Computed values

At the r²SCAN+rVV10 level, one Au adatom on the Cu(100) surface biaxially compressed by 1.5% shows a ΔE_ex (exchange with a surface atom) of 0.275 eV.
According to RPBE, an isolated Hf adatom on Ni(100) has a ΔE_ex (exchange with a surface atom) of -0.635 eV.
At the r²SCAN+rVV10 level, an isolated Ta adatom on Au(111) under 1.5% biaxial tensile strain (remark: the adatom is metastable, as it's lower once it enters or rearranges the surface) shows a ΔE_ex (exchange with a surface atom) of -2.363 eV.